Calculated properties

Q: What does r²SCANh give for dipotassium diselenide (Immm)?
A: The computed lowest direct band-gap energy E_dir is 2.229 eV.

Task: estimate the r2SCAN result for Y2MoO6 (I-42m).
Answer: computed lowest direct band-gap energy E_dir 4.159 eV

Q: What does r2SCAN give for Ga5PAs3Sb (Imm2) (on the lattice of Al5PAs3Sb)?
A: The computed lowest direct band-gap energy E_dir is 0.674 eV.

Task: estimate the HSE06 result for CdGaSbTe (R3m).
Answer: computed lowest direct band-gap energy E_dir 0.614 eV and directional harmonic mean hole mass ⟨1/mh*⟩⁻¹ 0.099 m₀

Task: estimate the MS-B86bl result for TiSi3O8 (Pmmm).
Answer: computed lowest direct band-gap energy E_dir 1.428 eV

Q: What does HSE06 give for AcLuSe3 (Cmcm)?
A: The computed lowest direct band-gap energy E_dir is 1.913 eV.

Task: estimate the vdW-DF-cx result for ordered Sr0.5Ca0.5S (R-3m).
Answer: computed lowest direct band-gap energy E_dir 2.985 eV

Q: What does AK13 give for ordered In0.6Ga0.4N (I-4m2)?
A: The computed lowest direct band-gap energy E_dir is 0.806 eV.

Task: estimate the r2SCAN result for Cd5STe4 (Imm2).
Answer: computed lowest direct band-gap energy E_dir 0.962 eV

Task: estimate the GLLB-SC result for In2PbBr2I2 (C2/m) (+0.8% biaxial strain in the (100) plane).
Answer: computed lowest direct band-gap energy E_dir 2.813 eV

Q: What does DD-PBE0 give for Mg2Cd2S3Se (P3m1)?
A: The computed lowest direct band-gap energy E_dir is 2.781 eV.

Task: estimate the LDA result for Ba2SiO4 (Fddd).
Answer: computed lowest direct band-gap energy E_dir 3.995 eV

Q: What does AM05 give for InGa4P2As3 (R3m) ((0001) in-plane biaxial strain of -2.4%)?
A: The computed lowest direct band-gap energy E_dir is 0.756 eV.

Q: What does HLE17 give for Ca4O3F2 (C2/m)?
A: The computed lowest direct band-gap energy E_dir is 5.290 eV.

Task: estimate the LDA result for Al3PSb2 (P3m1) (+1.6% uniaxial strain along [0001], other dimensions held) (remark: doubtful: the gap is so narrow that the bands may be crossed or inverted).
Answer: computed lowest direct band-gap energy E_dir 0.139 eV

Q: What does GW (G0W0@HSE06) give for K3AgCl4 (Cmmm) (at the lattice parameters of K3NaCl4)?
A: The computed lowest direct band-gap energy E_dir is 6.088 eV.